r2SCAN predicts that diffusion of Cl along the fcc Cu Σ5 (210)[001] symmetric tilt GB (remark: this method missed its lab check) has an E_m of the substitutional Cl–Cu vacancy pair along [001] of 1.00 eV, an E_m of the substitutional Cl–Cu vacancy pair along [1-20] of 1.34 eV and a Cl interstitial(cy) migration barrier along [001] of 0.79 eV.